DFT results

* bare W(211), recoil ejection of W from the surface, kick along the outward normal to the W atom, which has 8 W-W bonds to the surface and is outermost, 0.98 nm² cell at 0 K, one trajectory after a recoil of 10.59 eV: r2SCAN molecular dynamics perpendicular kinetic energy E_⊥ of W at 16.35 fs 8.99 eV, perpendicular kinetic energy E_⊥ of W at 35.12 fs 6.51 eV, perpendicular kinetic energy E_⊥ of W at 53.43 fs 4.80 eV, perpendicular kinetic energy E_⊥ of W at 79.5 fs 3.25 eV, perpendicular kinetic energy E_⊥ of W at 111.63 fs 2.07 eV, perpendicular kinetic energy E_⊥ of W at 147.63 fs 1.33 eV